Calculated properties

r2SCAN meta-GGA gives Ag substituting for Si at the (011) twin boundary in MnP-type NiSi (1.51 solute atoms per nm²) (remark: not checked against measurements; the solute's site lies off the boundary plane) an E_seg (best site, relative to the matching site in bulk NiSi, negative if bound) of 0.07 eV.